Formula	Symmetry	measured	Method	Result
La2S3	Ia-3	La2S3 (γ, Th3P4-defect structure, I-43d): optical gap 2.9 eV	DFT-HSE06	computed least direct gap 3.38 eV
InSb3(PO4)6	Pc	-	DFT-HSE06	computed least direct gap 4.93 eV; computed band gap with spin-orbit coupling 4.94 eV; density 3.99 g/cm³; energy above competing phases -9 meV/atom